Computed values

* AuCu4 [I4/m, #87]: PET-OMAD-S (machine-learned potential) volume 12.5 Å³/atom
* LuScIn2N4 [Cmmm, #65]: r2SCAN meta-GGA lowest optical phonon at the zone centre (negative if imaginary) 101.3 cm⁻¹
* ordered Mg0.25Cd0.75O [P-43m, #215]: PBEsol+D3 volume 15.1 Å³/atom
* ZrAgCu [P-6m2, #187]: HSE06 hybrid DFT (remark: doubtful: it includes the strain energy of another functional's geometry) energy of formation -0.03 eV/atom
* ScPtGa [P-62m]: r2SCAN meta-GGA volume 17.2 Å³/atom
* HfZrSe2Te2 [P-3m1], -1% biaxial strain in the (0001) plane: r²SCAN+D3(BJ) (remark: without LO-TO splitting) top optical phonon 235 cm-1
* ScNaTe2 [P-3m1, #164]: vdW-DF2 (remark: without LO-TO splitting) top optical phonon 235 cm-1
* GaAl4PAs4 [Imm2, #44]: DFT (PBEsol) volume 22.3 Å³/atom
* BaPtSe6 [P-1, #2]: r2SCAN meta-GGA lowest optical phonon at the zone centre (negative if imaginary) 29.00 cm⁻¹
* B8 BaO, -3% (11-20) biaxial strain: MACE-MPA-0 (machine-learned potential) lowest optical phonon at the zone centre (negative if imaginary) 82.59 cm⁻¹
* clausthalite (PbSe), shear strain of +4.5% between the [110] and [001] directions: AK13 computed band gap 1.18 eV; vs measured: unstrained PbSe (halite, Fm-3m): band gap = 0.27 eV
* InBN2 [I-42d, #122]: PET-MAD-S 1.6+D3(BJ) (machine-learned potential) bulk modulus 251 GPa
* BaMgO2 [P4/nmm]: PBE0-1/3 computed smallest direct gap 5.859 eV
* LuInSb2O8 [Cm, #8]: r2SCAN meta-GGA mean distance from the Sb site to its 6 nearest neighbours 1.995 Å
* LaZr3 [Cmmm]: r2SCAN meta-GGA volume 25.4 Å³/atom
* BaRh2As2 [I4/mmm, #139], in the unit cell of BaRh2P2: r2SCAN meta-GGA lowest optical phonon at the zone centre (negative if imaginary) 97.66 cm⁻¹